Calculations on the gas-phase reaction ZnEt2(AsH3) → ZnEt2 + AsH3 with PBE0-D3(BJ) (remark: a ligand is only loosely held) yield a R(Zn-As_LG) in the reactant, LG = leaving group of 3.197 Å, a Σ(Wiberg-Mayer bond orders) to the leaving ligand of 0.04, a Σq_Bader over the atoms of the leaving ligand, reactant state of 0.03 e and an electronic dissociation energy with fragments kept at their geometries in the reactant of 19 kJ mol⁻¹.